Simulation summary

r2SCAN ΔSCF on HSE06 geometries predicts that a Hf atom (bonded to 1 H at 1.98 Å and 6 O at 2.03 to 2.30 Å; bonded to the added H; 5.7 Å into the amorphous HfO2 from the other interface) at interstitial H (charge -1; 4.2 Å into the amorphous HfO2 from the interface) in a stack of amorphous HfO2 on amorphous Al2O3 (remark: atoms' shifts narrowly missed their lab check; one small model of the interface; includes a wider rearrangement of the stack; the frozen core made Hf's shifts 21% too large in test molecules) has a core-level Hf 4f binding-energy shift (relative to the mean line inside the amorphous HfO2 without the defect) of -0.53 eV.